DFT-r2SCAN gives Mo$_{13}$Nb$_3$ (Amm2, no. 38) (-1.6% biaxial strain in the (001) plane) a density of states N(E) averaged over approximately E$_F$ ± 0.4 eV of 0.517 states/eV per atom, a strain energy of 10.08 meV/atom and a mean in-plane stress (negative in compression) of -6.816 GPa.